Calculated properties

formula & case & theory & remark & result \\
\hline
hafnon (hafnium orthosilicate) & $\mathrm{B_{Si}}$–$\mathrm{F_{O}}$ center, most favourable atomic arrangement for each defect charge & DD-r2SCAN & the pair may not be bound; not checked against measurements & defect relaxation volume in charge state -2 at E$_{F}$ = E$_{VBM}$ 0.5 Å3; trace of the relaxation volume tensor for q = -2, E$_{F}$ at the CBM -7.3 Å3; slope of defect formation energy vs. (001) biaxial tensile strain, charge state -2, Fermi level at VBM 61 meV/%; lowest slope of formation energy vs. tensile strain among defect orientations, uniaxial stress along [100], charge -2, Fermi level at the valence band maximum 9 meV/%; maximum strain derivative of the defect formation energy over orientations, uniaxial tension along [100], charge state -2, Fermi level at the VBM 49 meV/% \\
bixbyite indium sesquioxide & $\mathrm{Ga_{In}}$–$\mathrm{F_{i}}$ center, most favourable atomic arrangement for each defect charge & DD-r2SCAN & not checked against measurements & defect relaxation volume in charge state -1 at E$_{F}$ = E$_{VBM}$ -1.9 Å3; trace of the relaxation volume tensor for q = -1, E$_{F}$ at the CBM -7.6 Å3; biaxial strain coefficient of the defect formation energy ((001) plane, tensile positive), lowest value over all orientations, charge state -1, Fermi energy at the valence-band edge 16 meV/%; maximum dE_f/dε over defect orientations for biaxial tensile strain in the (001) plane, q = -1, E$_{F}$ at the VBM 29 meV/%; lowest slope of formation energy vs. tensile strain among defect orientations, uniaxial stress along [110], charge -1, Fermi level at the valence band maximum -29 meV/%; maximum strain derivative of the defect formation energy over orientations, uniaxial tension along [110], charge state -1, Fermi level at the VBM 41 meV/% \\